- alpha-alumina (R-3c), Cu at an interstitial site next to a Mg atom occupying an Al lattice site, charge +1, spin 1/2, about C1 symmetry, nucleus: O with 4 Al at 1.91 to 2.11 Å and 1 Cu at 1.96 Å, 1.96 Å from the atom with the most spin: r2SCAN on HSE06 geometries C<sub>Q</sub>(¹⁷O) 2.09 MHz, atomic spin population (Voronoi partitioning) 0.078 electrons
- polar orthorhombic hafnium oxide (Pca2<sub>1</sub>), O interstitial next to a Ti atom occupying a Hf lattice site, charge +1, spin 1/2, about C1 symmetry, nucleus: O with 1 O at 1.31 Å, 1 Ti at 2.16 Å and 1 Hf at 2.22 Å, part of the defect and with the most spin: HSE06 (remark: this charge is never the stable one; the electron may be partly the host's own; the sign means little, as η is near 1) C<sub>Q</sub>(¹⁷O) -12.6 MHz, quadrupolar asymmetry parameter η<sub>Q</sub> 0.95